## missing O atom with F added, near the boundary of amorphous HfO2 on amorphous In3GaZn2O8, at a depth of 6.4 Å in amorphous In3GaZn2O8 from interface 1
HSE06 results
remark: one site in one model; a lower structure may be missing; not checked against measurements
F dissociation energy to interstitial F 5.4 Å into a-In3GaZn2O8, EF at the VBM of a-In3GaZn2O8: -1.27 eV
energy to release F to an interstitial site 5.4 Å into amorphous In3GaZn2O8, Fermi level at mid-gap of amorphous In3GaZn2O8: 0.99 eV
binding energy (positive if bound) relative to interstitial F 5.4 Å into the amorphous In3GaZn2O8, Fermi level at the CBM of amorphous In3GaZn2O8: 1.52 eV